Simulation summary

According to SevenNet-l3i5 (machine-learned potential), Sn<sub>2</sub>AuInCu<sub>2</sub> in #115 has an enthalpy of formation of 0.0 eV per atom.

At the LDA level, InAl2P2As in P3m1 (remark: doubtful: it includes the strain energy of another functional's geometry) shows an enthalpy of formation of -0.4 eV per atom.